DFT results

crystal; space group; case; functional; remark; result; observed
KRb3Sr4Bi4; I4mm; +3.6% biaxial strain in the (001) plane; SevenNet-0+D3(BJ) (machine-learned potential); doubtful: it relaxed to a cell whose proportions differ from the given one's by over 8%; softest optical mode frequency at q = 0 (negative if unstable) 32.06 cm^-1; -
TiCuAl3; I4mm; -; DFT-HSE06; -; bulk elastic modulus 110 GPa; -
Cd3HgSe3Te; Cm; -; AM05; -; mean atomic volume 30.2 Å³/atom; -
CoAl3; P6_3/mmc; -; r²SCAN+rVV10; -; heat of formation -0.37 eV atom⁻¹; CoAl3 (phase not stated): formation enthalpy -36.4 kcal/mol (298 K)